Calculated properties

crystal, method, work of separation [J/m²], shortest distance across [Å], contact potential [eV]
bcc Li (100)/cubic ZrIr3 (100), r2SCAN+rVV10, 3.36, 2.55, -2.22